First-principles data

Bi2 S6 Sr1 in P-31m by rVV10 (remark: doubtful: it includes the strain energy of another functional's geometry) => E_f -0.39 eV atom⁻¹
ZrTiGe in P-62m, (10-10) surface, 6.1 Å film by PBEsol => density of states within about 0.2 eV of the Fermi energy 1.553 states/eV per atom
In2 N1 Ni6(111) surface in Fm-3m, thickness t = 17.3 Å by r2SCAN+rVV10 => density of states within about 0.2 eV of the Fermi energy 0.668 states/eV per atom
La5Si3O in Fmmm, S substituting for O, 1 in 4 by r2SCAN (remark: doubtful: the cells may differ in a second way, such as a distortion that only some of them made, so their differences needn't come from the stated change) => a-axis lattice constant 11.38 angstrom, b 11.44 angstrom, lattice parameter c 14.67 angstrom
Ge2 Se1 Sn1 Te2(010) surface in Cm, thickness t = 4.2 Å by HSE03 (remark: doubtful: the k-mesh, or the interpolation on it, may be too coarse) => calculated band gap 0.93 eV
Ta5 Ti5 W2 in C2/m, point defect Ti_Ta⁰ (site 1 of 3), 36-atom supercell, referenced to the pure elements by PET-OMAD-S (machine-learned potential) => ΔE_f 0.19 eV
MgIrP in Pnma, Al substituting for Mg, 1 in 8 by r2SCAN+SOC (remark: doubtful: it includes the strain energy of another functional's geometry) => energy of substitution 1.14 eV
Mg5 Zn1 in Pmmm, point defect Ag_Zn, 1 of 12 replaced by r2SCAN => energy of substitution -0.32 eV
Ga1 Se2 Y3(010) surface in Immm, thickness t = 11.5 Å by r2SCAN => average distance from each atom to its closest neighbor 2.852 angstrom, slab thickness d between the centres of the outermost atoms 9.054 angstrom, smallest interatomic separation 2.766 angstrom
Co2 Fe3 Ni5 Pt2 in Pmm2, point defect Co_Pt⁰ (next to 4 Co, 4 Fe, 2 Ni and 2 Pt), 48-atom supercell, referenced to the pure elements by r2SCAN => ΔE_f 0.51 eV
Ga1 La1 O1 Se2 in Pca2_1, point defect Li_i⁰, 40-atom supercell, referenced to the pure elements by r2SCAN => ΔE_f -0.24 eV
Mo1 Nb1 Se8 Ta2 in P-6m2 by HSE06+D3(BJ) => density of states within about 0.4 eV of the Fermi energy 0.437 states/eV per atom
S3 Ta1 Te1 W1 in Cm, ultrathin sheet, 1L by mBEEF (remark: doubtful) => electron work function 5.95 eV
Fe12 Pd1 Pt3 in Im-3m by r2SCAN => net magnetic moment μ 2.33 μ_B/atom
C1 Si3 in Pmmn by WC (remark: doubtful: it includes the strain energy of another functional's geometry) => E_f 0.14 eV atom⁻¹
Au1 La2 Pd3 Sb4 in P-4m2, point defect v_Sb⁰ (site 2 of 3), 30-atom supercell, referenced to the pure elements by PBEsol (remark: doubtful: the cell's symmetry or starting geometry may have kept it from a lower structure) => ΔE_f 1.28 eV
Ag7Cu3 in Amm2, (010) surface, 4.0 Å film by PBEsol => surface energy γ 1.25 J/m^2
Fe5Pt3 in Cmmm, Cu substituting for Pt (next to 8 Fe and 4 Pt), 1 in 12 by r2SCAN => a-axis lattice constant 7.320 angstrom, b 7.658 angstrom, lattice parameter c 3.831 angstrom, mean dopant-site bond length (CN = 12) 2.640 angstrom, relative change in volume per atom -1.069 %
Ga2 Si1 Te1 in I-42d by MS-PBEl => calculated band gap 1.00 eV
Co4PtNi4 in I4/mmm, (110) surface, 15.9 Å film by PBEsol => density of states within about 0.2 eV of the Fermi energy 1.064 states/eV per atom, spin polarization near the Fermi level -66.73 %, maximum local spin moment 1.945 Bohr magnetons
Ga4 La1 Rh1 Si2 in P4/mmm by HISS => C33 159.7 GPa, C44 53.09 GPa, Hill-averaged Poisson ratio 0.332, longitudinal wave speed c_L in a polycrystal 4.925 km s⁻¹, transverse elastic wave velocity in the polycrystal 2.472 km s⁻¹, Debye characteristic temperature from elastic data 314.8 K
As1 O2, point defect Se_O (site 1 of 3) in a sheet, 1 of 16 replaced by HSE06 (remark: doubtful) => E_vac − E_VBM 8.34 eV
Cu7 Pd1 in Fm-3m, point defect Ag_Pd, 1 of 4 replaced by r2SCAN => a-axis lattice constant 7.272 angstrom, mean dopant-site bond length (CN = 12) 2.587 angstrom, relative change in volume per atom 0.592 %
EuIn2 in Imma by HSE06 => E_f -0.55 eV atom⁻¹